DFT results

## gas-phase ion-pair formation e⁻ + Si(O)MeF → Si(O)Me⁺ + F⁻ + e⁻
B2GP-PLYP-D3(BJ)//ωB97X-D3(BJ) results
remark: not checked against measurements
thermochemical threshold at 0 K: 11.12 eV

## clean W(110) surface, reaction [C4H10O3P]H* + HfCp(NMe2)3 → [C4H10O3P]Hf(C5H5)(NMe2)2* + HNMe2 (HfCp(NMe2)3 = (cyclopentadienyl)tris(dimethylamido)hafnium) at a full inhibitor layer of butylphosphonic acid (bound by BuPO3H2 → PC4H10O3* + ½ H2; 5.4 per nm²), less one molecule per cell,, 1.48 nm² slab cell, gas phase at 10 Pa
transition-state theory on optB88-vdW//r2SCAN+rVV10 results
remark: not checked against measurements; a higher saddle may lie on the way; a product has no bond to the surface, and might desorb; an unconfirmed saddle; the reference layer relaxed to a lower form; with estimated vibrations
log10(k_rev/s⁻¹) at 250 °C: 6.7

## clean Rh(111) surface, Cl atom (bonded to Si) of intact adsorbed SiCl4, adsorbate coverage of 1.01 per nm²
r2SCAN ΔSCF on r2SCAN+rVV10 geometries results
remark: its lab check passed, but had no case like this; at best metastable, as a reacted form is lower; a charge-transfer final state, so the main line may lie higher
binding energy of the Cl 2p3/2 photoemission line (zero at the Fermi level, calibrated using one measured line): 200.76 eV

## gas-phase dissociative ionization e⁻ + RhCp(py) → RhCp⁺ + pyridine + 2 e⁻, py: pyridine
B2GP-PLYP-D3(BJ)//ωB97X-D3(BJ) results
remark: not checked against measurements
thermochemical threshold at 0 K: 8.99 eV